Task: estimate the r2SCAN, for the best-conducting or the mean polarisation result for Sc2HfN3 [Immm].
Answer: energy of the lowest plasmon for the best-conducting or the mean polarisation 2.11 eV

Q: What does r2SCAN, for the best-conducting or the mean polarisation give for SmAu₂Si₂ [No. 139] (wavelength: 450, thickness: 10) (remark: above a zero of ε1 at 1.65 eV that is too damped to count)?
A: The energy of the lowest plasmon for the best-conducting or the mean polarisation is 15.26 eV.

Q: What does r2SCAN, for the best-conducting or the mean polarisation give for Ba₄HgO [No. 63]?
A: The energy of the lowest plasmon for the best-conducting or the mean polarisation is 3.58 eV.

Q: What does r2SCAN, for the best-conducting or the mean polarisation give for MgHfPd [No. 129] (remark: above a zero of ε1 at 1.54 eV that is too damped to count)?
A: The energy of the lowest plasmon for the best-conducting or the mean polarisation is 12.20 eV.

Q: What does r2SCAN, for the best-conducting or the mean polarisation give for Nb₅S₂ [No. 139] (remark: above a zero of ε1 at 3.52 eV that is too damped to count)?
A: The energy of the lowest plasmon for the best-conducting or the mean polarisation is 22.06 eV.

Task: estimate the r2SCAN, for the best-conducting or the mean polarisation result for Lu₃NiGa₅ [No. 189] (remark: above a zero of ε1 at 0.58 eV that is too damped to count).
Answer: energy of the lowest plasmon for the best-conducting or the mean polarisation 14.99 eV

Task: estimate the r2SCAN, for the best-conducting or the mean polarisation result for HfTi₃C₄ [No. 221] (remark: above a zero of ε1 at 0.89 eV that is too damped to count).
Answer: energy of the lowest plasmon for the best-conducting or the mean polarisation 11.37 eV

Q: What does r2SCAN, for the best-conducting or the mean polarisation give for PdTe₂ [No. 164] (remark: above a zero of ε1 at 5.19 eV that is too damped to count)?
A: The energy of the lowest plasmon for the best-conducting or the mean polarisation is 17.85 eV.

Q: What does r2SCAN, for the best-conducting or the mean polarisation give for Fe₇Ga [No. 139] (remark: above a zero of ε1 at 2.53 eV that is too damped to count)?
A: The energy of the lowest plasmon for the best-conducting or the mean polarisation is 16.32 eV.

Task: estimate the r2SCAN+rVV10, for the best-conducting or the mean polarisation result for NiRhGe [Pnma] (remark: above a zero of ε1 at 0.44 eV that is too damped to count).
Answer: energy of the lowest plasmon for the best-conducting or the mean polarisation 20.14 eV

Task: estimate the r2SCAN, for the best-conducting or the mean polarisation result for Cr₂Mn₃Ga [No. 123] (remark: above a zero of ε1 at 1.26 eV that is too damped to count).
Answer: energy of the lowest plasmon for the best-conducting or the mean polarisation 15.16 eV

Task: estimate the r2SCAN, for the best-conducting or the mean polarisation result for La₅Ge₃ [No. 193] (remark: above a zero of ε1 at 0.31 eV that is too damped to count).
Answer: energy of the lowest plasmon for the best-conducting or the mean polarisation 8.96 eV

Task: estimate the r2SCAN, for the best-conducting or the mean polarisation result for CuAsTe [No. 62] (remark: above a zero of ε1 at 0.53 eV that is too damped to count).
Answer: energy of the lowest plasmon for the best-conducting or the mean polarisation 17.03 eV

Task: estimate the r2SCAN, for the best-conducting or the mean polarisation result for 2H-NbSe₂ [No. 194] (remark: above a zero of ε1 at 0.90 eV that is too damped to count).
Answer: energy of the lowest plasmon for the best-conducting or the mean polarisation 20.77 eV

Q: What does r2SCAN, for the best-conducting or the mean polarisation give for La4GeSbTe2 [P2/m]?
A: The energy of the lowest plasmon for the best-conducting or the mean polarisation is 0.84 eV.

Q: What does r2SCAN+rVV10, for the best-conducting or the mean polarisation give for Co₂Si [No. 62] (remark: above a zero of ε1 at 1.27 eV that is too damped to count)?
A: The energy of the lowest plasmon for the best-conducting or the mean polarisation is 22.56 eV.

Task: estimate the r2SCAN, for the best-conducting or the mean polarisation result for Sc₃Bi₂Se [No. 70] (remark: above a zero of ε1 at 0.79 eV that is too damped to count).
Answer: energy of the lowest plasmon for the best-conducting or the mean polarisation 15.91 eV

Task: estimate the r2SCAN+rVV10, for the best-conducting or the mean polarisation result for Ti₄GaC₂ [No. 194] (remark: above a zero of ε1 at 1.26 eV that is too damped to count).
Answer: energy of the lowest plasmon for the best-conducting or the mean polarisation 16.93 eV

Q: What does r2SCAN, for the best-conducting or the mean polarisation give for Sc₃Rh₂Ga₉ [No. 71] (remark: above a zero of ε1 at 0.64 eV that is too damped to count)?
A: The energy of the lowest plasmon for the best-conducting or the mean polarisation is 15.19 eV.

Task: estimate the r2SCAN+rVV10, for the best-conducting or the mean polarisation result for K2Sb3S6 [C2/m] (wavelength: 633, thickness: 10).
Answer: energy of the lowest plasmon for the best-conducting or the mean polarisation 0.76 eV

Q: What does r2SCAN, for the best-conducting or the mean polarisation give for LiSc₃O₄ [No. 139]?
A: The energy of the lowest plasmon for the best-conducting or the mean polarisation is 3.00 eV.

Task: estimate the r2SCAN, for the best-conducting or the mean polarisation result for CoSnGe [No. 216] (remark: above a zero of ε1 at 1.40 eV that is too damped to count).
Answer: energy of the lowest plasmon for the best-conducting or the mean polarisation 16.97 eV

Q: What does r2SCAN, for the best-conducting or the mean polarisation give for Y₃Cu₂Ga₇ [No. 65]?
A: The energy of the lowest plasmon for the best-conducting or the mean polarisation is 14.17 eV.

Q: What does r2SCAN+D4, for the best-conducting or the mean polarisation give for Ti₅Ir [No. 65] (remark: above a zero of ε1 at 0.56 eV that is too damped to count)?
A: The energy of the lowest plasmon for the best-conducting or the mean polarisation is 10.05 eV.